formula & symmetry & functional & result & expt. \\
\hline
Ti20Mo4N23 & P4/mmm & r2SCAN & density 6.06 g/cm³; energy above competing phases 22 meV/atom; cohesive energy 6.52 eV/atom; states at Fermi level 0.39 per eV per atom & - \\
Na3VO4 & Pmn21 & r2SCAN & density 2.61 g/cm³; energy above competing phases -82 meV/atom; cohesive energy 4.75 eV/atom & Na3VO4 (cubic): density 2.722 g/cm³ \\
Y$_{2}$BiInO$_{7}$ & P$\bar{1}$ & r2SCAN & density 6.89 g/cm³; energy above competing phases 5 meV/atom; cohesive energy 5.50 eV/atom & - \\
Co31Pt9Cu6Ge2 & P3m1 & r2SCAN & density 11.91 g/cm³; energy above competing phases 47 meV/atom; cohesive energy 4.83 eV/atom; states at Fermi level 0.46 per eV per atom & - \\
PdSe$_{2}$ & Pa$\bar{3}$ & r2SCAN & density 7.24 g/cm³; energy above competing phases 43 meV/atom; cohesive energy 3.33 eV/atom; states at Fermi level 0.60 per eV per atom & PdSe2 (distorted pyrite-type orthorhombic, Pbca): density 6.77 g/cm³ \\
ThMo$_{2}$O$_{8}$ & P2$_{1}$2$_{1}$2$_{1}$ & r2SCAN & density 4.97 g/cm³; energy above competing phases 12 meV/atom; cohesive energy 6.33 eV/atom & ThMo2O8 (β (orthorhombic, low-temperature), Pbca): density 5.01 g/cm³ \\
PbAl$_{2}$O$_{4}$ & Pna2$_{1}$ & r2SCAN & density 5.07 g/cm³; energy above competing phases 38 meV/atom; cohesive energy 5.73 eV/atom & PbAl2O4 (P21): density 5.64 g/cm³ \\
SrHf$_{2}$TiN$_{4}$ & R$\bar{3}$m & r2SCAN & density 9.26 g/cm³; cohesive energy 6.52 eV/atom; states at Fermi level 0.243 per eV per atom & - \\
bixbyite Al2O3 & Ia-3 & BEEF-vdW & density 3.73 g/cm³; energy above competing phases 35 meV/atom & Al2O3 (phase not stated): density 3.9 g/cm³ (fiber) \\
Ag$_{4}$SiO$_{5}$ & I$\bar{4}$ & r2SCAN & density 6.42 g/cm³; energy above competing phases 137 meV/atom; cohesive energy 3.92 eV/atom; states at Fermi level 0.33 per eV per atom & - \\
SrMgSn$_{2}$O$_{6}$ & R$\bar{3}$ & r2SCAN+rVV10 & density 5.75 g/cm³; energy above competing phases 69 meV/atom; cohesive energy 5.16 eV/atom & - \\
CsZr4N5 & P-6m2 & r2SCAN+rVV10 & density 6.65 g/cm³; energy above competing phases 96 meV/atom; cohesive energy 6.49 eV/atom; states at Fermi level 0.16 per eV per atom & - \\